Simulation summary

AsHfPTi in P-3m1, (11-20) face, 3.6-Å-thick slab
functional: PBEsol
average DOS within approximately ±0.2 eV of the Fermi level: 0.578 states/eV per atom

Sc2Bi2Sb2Te9 in Cm, sheet, 1 layer
functional: HSE06+D3(BJ)
IP: 5.43 eV